Calculated properties

crystal & space group & functional & result \\
\hline
Sr₂ScSnO₆ (strontium scandium tin oxide) & Fm3̄m, no. 225 & r2SCAN & closest Sn–O contact distance 2.03 angstrom; closest Sc–O contact distance 2.06 angstrom; closest Sr–O contact distance 2.89 angstrom \\
Ni₃CrS₄ (nickel chromium sulfide) & P4̄3m, no. 215 & r2SCAN & closest Cr–S contact distance 2.15 angstrom; closest Ni–S contact distance 2.21 angstrom \\
ScThI6 & P-31m & r2SCAN+rVV10 & closest Sc–I contact distance 2.95 angstrom; closest Th–I contact distance 3.09 angstrom \\
Tl3BSe2S & P21/m & r2SCAN+rVV10 & closest B–S contact distance 1.79 angstrom; closest B–Se contact distance 1.97 angstrom; closest Tl–Se contact distance 3.10 angstrom \\
intermetallic Nb₂NiGa₃ & P6₃/mmc, no. 194 & r2SCAN & closest Ni–Ga contact distance 2.45 angstrom; shortest Nb–Nb bond length 2.82 angstrom \\
Na₃H₂F & P3̄m1, no. 164 & r2SCAN & closest Na–F contact distance 2.33 angstrom; closest Na–H contact distance 2.37 angstrom \\
intermetallic Ni₄Pt & Imma, no. 74 & r2SCAN & shortest Ni–Ni bond length 2.31 angstrom; closest Ni–Pt contact distance 2.51 angstrom \\
La2CuAu2 & C2/m & r2SCAN & closest Cu–Au contact distance 2.57 angstrom; closest La–Cu contact distance 3.10 angstrom \\
NbVMo6 & Amm2 & r2SCAN & shortest Mo–Mo bond length 2.70 angstrom; closest Nb–Mo contact distance 2.71 angstrom; closest V–Mo contact distance 2.71 angstrom \\
intermetallic HfAgAuZn & F4̄3m, no. 216 & r2SCAN & closest Ag–Zn contact distance 2.82 angstrom; closest Hf–Au contact distance 2.82 angstrom \\
intermetallic MgMnRh₄Ga₂ & P4/mmm, no. 123 & r2SCAN & closest Mn–Rh contact distance 2.60 angstrom; closest Rh–Ga contact distance 2.60 angstrom; closest Mg–Rh contact distance 2.63 angstrom \\
intermetallic Y₂NiRu & Fm3̄m, no. 225 & r2SCAN & closest Y–Ni contact distance 2.93 angstrom; closest Y–Ru contact distance 2.93 angstrom \\
intermetallic Y₂Ga₃Sn₃ & Pmmm, no. 47 & r2SCAN & closest Ga–Sn contact distance 3.05 angstrom; shortest Ga–Ga bond length 3.09 angstrom; shortest Sn–Sn bond length 3.10 angstrom; closest Y–Ga contact distance 3.10 angstrom \\
intermetallic GdCoOs & Imma, no. 74 & r2SCAN & shortest Os–Os bond length 2.54 angstrom; shortest Co–Co bond length 2.64 angstrom; closest Gd–Co contact distance 3.01 angstrom \\
Be₄H₇F & Pmn2₁, no. 31 & r2SCAN & closest Be–H contact distance 1.41 angstrom; closest Be–F contact distance 1.57 angstrom \\
SrPd₂F₈ (strontium palladium fluoride) & C2/m, no. 12 & r2SCAN & closest Pd–F contact distance 1.93 angstrom; closest Sr–F contact distance 2.39 angstrom \\